r2SCAN gives MgRuSn2O6 (C2/m) (remark: doubtful: it relaxed to a cell whose proportions differ from the given one's by over 8%) a ΔHf of -1.59 eV atom⁻¹. SOGGA predicts that MoAsP (C2/m) has a ΔHf of -0.44 eV atom⁻¹. WC predicts that stannite Cu2ZnSiS4 (I-42m) has a ΔHf of -0.59 eV atom⁻¹. HSE06 gives Ag1 Hg1 Li1 S4 Si1 (No. 82) a ΔHf of -0.70 eV atom⁻¹. PBEsol predicts that F6 Hg1 Li1 Na1 (No. 149) has a ΔHf of -1.75 eV atom⁻¹. r2SCAN+rVV10 predicts that Ge2 In2 S1 Te4 (No. 164) has a ΔHf of -0.23 eV atom⁻¹. MACE-MPA-0 (machine-learned potential) predicts that LuCdPO (R-3m) has a ΔHf of -1.80 eV atom⁻¹. LDA predicts that ordered Na0.8K0.2H (No. 166) (remark: doubtful: it includes the strain energy of another functional's geometry) has a ΔHf of -0.29 eV atom⁻¹. r2SCAN+D3(BJ) predicts that ordered Hf0.5Ti0.5Se1.5Te0.5 (No. 156) has a ΔHf of -1.25 eV atom⁻¹. HSE06 predicts that C5 N1 Nb2 Ta4 (No. 8) has a ΔHf of -0.42 eV atom⁻¹. TPSS gives CuSiAsTe (R3m) (remark: doubtful: it includes the strain energy of another functional's geometry) a ΔHf of 0.07 eV atom⁻¹. rev-vdW-DF2 predicts that Sn2ZrSe5Te (Cm) (remark: doubtful: it includes the strain energy of another functional's geometry) has a ΔHf of -0.58 eV atom⁻¹. r2SCAN gives Ba1 Ge2 Ni1 Sn1 (No. 107) a ΔHf of -0.43 eV atom⁻¹. SevenNet-0 (machine-learned potential) predicts that B1 Cd2 (No. 164) (remark: doubtful: it relaxed to a cell whose proportions differ from the given one's by over 8%) has a ΔHf of 0.30 eV atom⁻¹. r2SCAN+SOC predicts that ordered CdS0.25Te0.625Se0.125 (No. 1) (remark: doubtful: it includes the strain energy of another functional's geometry) has a ΔHf of -0.63 eV atom⁻¹. LDA predicts that Ta4Mo3Pt (Pmmm) (remark: doubtful: it includes the strain energy of another functional's geometry) has a ΔHf of -0.27 eV atom⁻¹. PET-OMat-S (machine-learned potential) predicts that Br3 Sn1 Tl1 (No. 161) has a ΔHf of -0.97 eV atom⁻¹. PBEsol gives Nb1 Pt3 Ru6 Ta2 (No. 12) a ΔHf of -0.45 eV atom⁻¹. HSE06 predicts that B1 Mg1 Pd1 Rh2 (No. 123) has a ΔHf of -0.56 eV atom⁻¹. LDA gives Cd3 Pb1 Se1 Te3 (No. 25) a ΔHf of -0.30 eV atom⁻¹. HSE06 gives BeAu2Br4 (I-42m) a ΔHf of -0.51 eV atom⁻¹. r2SCAN predicts that zinc nitride fluoride (Zn2NF) (No. 141) has a ΔHf of -0.94 eV atom⁻¹. HSE06 gives Mo1 S2 Te2 Zr1 (No. 187) (remark: doubtful: it includes the strain energy of another functional's geometry) a ΔHf of -0.92 eV atom⁻¹. OFR2 predicts that C5 Ge4 Si3 (No. 156) (remark: doubtful: it includes the strain energy of another functional's geometry) has a ΔHf of 0.58 eV atom⁻¹.